Computed values

monoclinic SrPb2C3O9 (space group #5) by hybrid DFT (HSE06) (remark: doubtful: the cell and its end members may not have kept one structure) => energy of mixing ΔE_mix (reference states: PbCO3 and SrCO3, both in space group R32) -1.083 meV per atom